Crystal, System, Theory, Mean bond length from Zr to the ligand's carbonyl O [Å], Mean bond length from Zr to hydroxide [Å], Mean bond length from Zr to water [Å], Number of hydrogen bonds donated to the outer waters, Number of hydrogen bonds accepted from the outer waters
neutral complex [Zr(CH4N2O)(OH)4(H2O)] in water, "octahedral, singlet, ligand bound by 1 carbonyl O; ligand, in any protonation state: urea", B3LYP-D4/C-PCM with 12 explicit outer waters, 2.305, 2.049, 2.330, 7, 5